Calculations on Ca12 Cu6 Ga1 in Im-3, cubic with r²SCAN yield a volume-normalised absorption cross-section of a small spherical particle in water over 400–700 nm of 37 μm²/μm³ and a volume-normalised absorption cross-section of a small spherical particle in water over 700–1350 nm of 7.2 μm²/μm³.

With r²SCAN, we obtain for ZrRe2 in P63/mmc a minimum Re–Re interatomic distance of 2.56 Å and a nearest-neighbour Zr–Re distance of 3.08 Å.

Calculations on BaCaLa2Pt in P4/mmm with r²SCAN yield a L* of 79, an a* (CIELAB colour) of 1, a CIE b* of 3 and a chroma C* of 3.

Calculations on TaFeRuAl in F-43m with r²SCAN yield a bulk modulus K of 247 GPa.

Calculations on CaSeO3 in P21 with r2SCAN shifted to the HSE06 gap yield a refractive index at 589 nm for light polarized at 35° to a of 1.69, a refractive index at 589 nm at 15° to the c axis of 1.74 and an index of refraction for b-polarized light (589 nm) of 1.78.

Calculations on Bi1 N1 Sr3 in P6_3/mmc, hexagonal with r2SCAN+rVV10 yield an elastic tensor component C11 of 74.4 GPa, an elastic tensor component C12 of 16.4 GPa, an elastic tensor component C13 of 7.3 GPa, an elastic tensor component C33 of 99.9 GPa and an elastic tensor component C44 of 6.8 GPa.

Calculations on Cd2 K2 O3 in P2_1/c, monoclinic with r²SCAN yield a band-gap shift per unit pressure of 19.9 meV/GPa, a computed derivative of the band gap with respect to ln V of -1.08 eV, a computed direct-gap volume deformation potential aV of -1.08 eV and a bulk modulus (K) of 54.0 GPa.

With r2SCAN+rVV10, we obtain for C30H10Eu4O26 in P-1, triclinic an E_f of -1.06 eV/atom.

Calculations on Hf4GeN2 in Cmcm with r²SCAN yield a L* of 77, an a* (CIELAB colour) of -1, a CIE b* of 8 and a chroma C* of 8.

Calculations on In2 Se4 Sn1 in C2/m, monoclinic with r2SCAN+rVV10 yield a mean Bader charge on indium atoms of 1.22 e, a mean Bader charge on tin atoms of 1.00 e and a mean Bader charge on selenium atoms of -0.86 e.

Calculations on Cu1 Li1 S2 Se1 Zr1 in Cmcm, orthorhombic with r²SCAN yield an average Bader volume of Li of 4.3 Å^3, an average Bader volume of Cu of 12.7 Å^3, an average Bader volume of Zr of 12.7 Å^3, an average Bader volume of Se of 29.7 Å^3 and an average Bader volume of S of 28.0 Å^3.

Calculations on CsPdRu2O8 in C2/m with r²SCAN yield a net spin moment of 0.00 Bohr magnetons per atom.

Calculations on ScPuI4 in P2/m with r2SCAN+rVV10 yield a computed E_gap with SO coupling of 0.00 eV.

With r2SCAN + SOC, we obtain for H2 S3 Si2 in P-42_1c, tetragonal a r²SCAN energy gap with spin-orbit interaction of 3.61 eV.

Calculations on Cr1 Pt5 Sb1 in P4/mmm, tetragonal with r²SCAN yield a Fermi-level density of states of 0.79 per eV per atom.

Calculations on S1 Se2 Tl4 in Cmcm, orthorhombic with r2SCAN+rVV10 yield an interband ε2 at 0.5 eV of 11, an interband ε2 at 0.75 eV of 14, an interband ε2 at 1 eV of 9.6, an interband ε2 at 1.25 eV of 7.8, an interband ε2 at 1.5 eV of 7.0 and an interband ε2 at 2 eV of 7.7.